Simulation summary

crystal; symmetry; case; method; energy relative to the unstrained structure [meV per atom]; mean biaxial stress (tension positive) [GPa]
Ge3Se4O2; P1; +2.4% biaxial strain in the (010) plane, other dimensions held; r2SCAN; 6.719; 1.825